DFT-HSE06 predicts that Si on N's site in wurtzite GaN [P63mc] (charge 0, spin 1/2, about C1 symmetry, nucleus: Ga with 3 N at 1.91 to 1.93 Å and 1 Si at 2.31 Å, 2.31 Å from the atom with the most spin) has an e²qQ/h for ⁶⁹Ga of 32.0 MHz, a η$_{EFG}$ of 0.18, a spin-up minus spin-down electron count in the atom's Voronoi cell of 0.162 electrons, an atomic s spin population ρ$_{s}$ (PAW sphere) of 0.014 electrons, a p-orbital spin population in the atom's PAW sphere of 0.097 electrons and an atomic d spin population ρ$_{d}$ (PAW sphere) of 0.022 electrons.